First-principles data

## KSbClF₃ (Pbca)
DFT-HSE06 results
high-frequency dielectric constant: 2.67
refractive index n: 1.63
birefringence magnitude: 0.093
R (below Eg): 0.058
electronic polarizability: 10.1 Å³ per formula unit

## Pr2Be2GeO7 (P-421m)
DFT-HSE06 results
high-frequency dielectric constant: 3.48
refractive index n: 1.87
birefringence magnitude: 0.042
R (below Eg): 0.091
electronic polarizability: 15.5 Å³ per formula unit

## KSb₂ (C2/m)
DFT-HSE06 results
high-frequency dielectric constant: 12.5
refractive index n: 3.54
birefringence magnitude: 1.699
R (below Eg): 0.313
electronic polarizability: 19.9 Å³ per formula unit

## Ti₄Cr₂Ba₂O₁₃ (C2/m)
r2SCAN+U and HSE06 results
high-frequency dielectric constant: 4.52
ε_ionic: 17.5
refractive index n: 2.13
birefringence magnitude: 0.168
R (below Eg): 0.130
electronic polarizability: 34.1 Å³ per formula unit

## IO2F (P212121)
r2SCAN and r2SCAN+rVV10 results
high-frequency dielectric constant: 4.11
ε_ionic: 7.40
refractive index n: 2.03
birefringence magnitude: 0.201
R (below Eg): 0.115
electronic polarizability: 6.90 Å³ per formula unit

## alpha-Gd₂NCl₃
DFT-HSE06 results
high-frequency dielectric constant: 3.95
refractive index n: 1.99
birefringence magnitude: 0.087
R (below Eg): 0.109
electronic polarizability: 16.0 Å³ per formula unit

## ZrAgGe₂O₇ (C2)
r2SCAN and HSE06 results
remark: has imaginary modes
high-frequency dielectric constant: 4.30
refractive index n: 2.07
birefringence magnitude: 0.273
R (below Eg): 0.122
electronic polarizability: 18.3 Å³ per formula unit
wavenumber of the highest-lying longitudinal polar phonon: 941 cm-1

## Au₂K₂P₂Se₆ (C2/m)
DFT-HSE06 results
high-frequency dielectric constant: 5.81
refractive index n: 2.41
birefringence magnitude: 0.123
R (below Eg): 0.171
electronic polarizability: 47.0 Å³ per formula unit

## BaAl2Sb2O7 (R32)
DFT-HSE06 results
high-frequency dielectric constant: 3.14
refractive index n: 1.77
birefringence magnitude: 0.107
R (below Eg): 0.078
electronic polarizability: 20.6 Å³ per formula unit

## MgRu2O6 (P-31m)
DFT-HSE06 results
high-frequency dielectric constant: 7.75
refractive index n: 2.78
birefringence magnitude: 0.997
R (below Eg): 0.222
electronic polarizability: 16.3 Å³ per formula unit

## InPSe₃S (P1)
r2SCAN and r2SCAN+rVV10 results
high-frequency dielectric constant: 6.32
ε_ionic: 3.32
refractive index n: 2.51
birefringence magnitude: 0.123
R (below Eg): 0.185
electronic polarizability: 24.6 Å³ per formula unit

## NiW₃P₆O₂₄ (P1)
r2SCAN+U and HSE06 results
high-frequency dielectric constant: 3.48
ε_ionic: 6.66
refractive index n: 1.86
birefringence magnitude: 0.066
R (below Eg): 0.091
electronic polarizability: 50.0 Å³ per formula unit

## γ-calcium metaphosphate (Cc)
DFT-r2SCAN results
high-frequency dielectric constant: 2.50
ε_ionic: 3.52
refractive index n: 1.58
birefringence magnitude: 0.012
R (below Eg): 0.051
electronic polarizability: 9.40 Å³ per formula unit
measured: CaP2O6 (tetragonal): refractive index = 1.588

## Ca₃AsP (P2₁/c)
DFT-HSE06 results
high-frequency dielectric constant: 7.40
refractive index n: 2.72
birefringence magnitude: 0.076
R (below Eg): 0.214
electronic polarizability: 21.4 Å³ per formula unit

## PtSr₂O₃ (Immm)
DFT-HSE06 results
high-frequency dielectric constant: 4.62
refractive index n: 2.15
birefringence magnitude: 0.061
R (below Eg): 0.133
electronic polarizability: 11.9 Å³ per formula unit

## MnP₂O₈ (C2/c)
DFT-HSE06 results
high-frequency dielectric constant: 3.45
refractive index n: 1.86
birefringence magnitude: 0.215
R (below Eg): 0.090
electronic polarizability: 14.6 Å³ per formula unit

## C₈H₂₄FeGe₄N₂S₁₀ (I-4)
DFT-HSE06 results
high-frequency dielectric constant: 3.81
refractive index n: 1.95
birefringence magnitude: 0.029
R (below Eg): 0.104
electronic polarizability: 71.8 Å³ per formula unit

## PdSeO3 (P21/m)
DFT-HSE06 results
high-frequency dielectric constant: 4.03
refractive index n: 2.01
birefringence magnitude: 0.252
R (below Eg): 0.112
electronic polarizability: 9.00 Å³ per formula unit

## CuBiSCl₂ (Cmcm)
DFT-r2SCAN results
remark: has imaginary modes
high-frequency dielectric constant: 7.73
refractive index n: 2.78
birefringence magnitude: 0.286
R (below Eg): 0.222
electronic polarizability: 18.1 Å³ per formula unit
wavenumber of the highest-lying longitudinal polar phonon: 315 cm-1

## CaBi2RuO6 (C2)
r2SCAN and HSE06 results
high-frequency dielectric constant: 5.78
ε_ionic: 44.6
refractive index n: 2.40
birefringence magnitude: 0.141
R (below Eg): 0.170
electronic polarizability: 20.5 Å³ per formula unit

## ZrGaLaO₅ (C2/c)
DFT-r2SCAN results
remark: has imaginary modes
high-frequency dielectric constant: 4.05
refractive index n: 2.01
birefringence magnitude: 0.081
R (below Eg): 0.113
electronic polarizability: 13.5 Å³ per formula unit
wavenumber of the highest-lying longitudinal polar phonon: 732 cm-1

## beta-bismuth fluoride
DFT-r2SCAN results
high-frequency dielectric constant: 3.43
ε_ionic: 47.6
refractive index n: 1.85
birefringence magnitude: 0.067
R (below Eg): 0.089
electronic polarizability: 5.93 Å³ per formula unit
measured: BiF3 (cubic, Fm-3m): refractive index = 1.74 (at 589 nm)

## Mg₃Cs₄H₁₀ (Cmce)
DFT-HSE06 results
high-frequency dielectric constant: 3.22
refractive index n: 1.79
birefringence magnitude: 0.025
R (below Eg): 0.081
electronic polarizability: 31.9 Å³ per formula unit

## silver(I) carbonate (P2₁/m)
DFT-r2SCAN results
high-frequency dielectric constant: 4.23
ε_ionic: 8.25
refractive index n: 2.06
birefringence magnitude: 0.181
R (below Eg): 0.120
electronic polarizability: 9.29 Å³ per formula unit

## VSF₃ (P2₁/c)
r2SCAN+U and HSE06 results
high-frequency dielectric constant: 3.31
ε_ionic: 3.46
refractive index n: 1.82
birefringence magnitude: 0.220
R (below Eg): 0.084
electronic polarizability: 7.67 Å³ per formula unit

## BaNd2CoO5 (Immm)
r2SCAN+U and HSE06 results
remark: has imaginary modes
high-frequency dielectric constant: 4.22
refractive index n: 2.05
birefringence magnitude: 0.029
R (below Eg): 0.119
electronic polarizability: 16.7 Å³ per formula unit
wavenumber of the highest-lying longitudinal polar phonon: 752 cm-1

## ThOSe (P4/nmm)
DFT-HSE06 results
high-frequency dielectric constant: 7.12
refractive index n: 2.67
birefringence magnitude: 0.117
R (below Eg): 0.207
electronic polarizability: 9.24 Å³ per formula unit

## MnSc2TeO8 (Cmmm)
DFT-HSE06 results
high-frequency dielectric constant: 4.81
refractive index n: 2.19
birefringence magnitude: 0.397
R (below Eg): 0.140
electronic polarizability: 18.0 Å³ per formula unit

## PdMgO₃ (R3c)
DFT-HSE06 results
high-frequency dielectric constant: 8.74
refractive index n: 2.96
birefringence magnitude: 0.157
R (below Eg): 0.244
electronic polarizability: 8.90 Å³ per formula unit

## BeCN₂ (Cm)
r2SCAN and r2SCAN+rVV10 results
high-frequency dielectric constant: 4.09
ε_ionic: 2.21
refractive index n: 2.02
birefringence magnitude: 0.610
R (below Eg): 0.114
electronic polarizability: 4.30 Å³ per formula unit

## Bi2ZnFeO6 (R3)
DFT-HSE06 results
high-frequency dielectric constant: 7.22
refractive index n: 2.69
birefringence magnitude: 0.326
R (below Eg): 0.209
electronic polarizability: 20.4 Å³ per formula unit

## Co(HSeO₃)₂·2H₂O (P2₁/c)
DFT-HSE06 results
high-frequency dielectric constant: 2.90
refractive index n: 1.70
birefringence magnitude: 0.105
R (below Eg): 0.068
electronic polarizability: 15.9 Å³ per formula unit